the reaction MoO(OH)Br2* → MoOBr2* + OH* on Mo(110) / optB88-vdW//rev-vdW-DF2 (remark: this method puts whole depositions too far uphill) / ΔE of reaction with adsorbates at infinite separation: -0.01 eV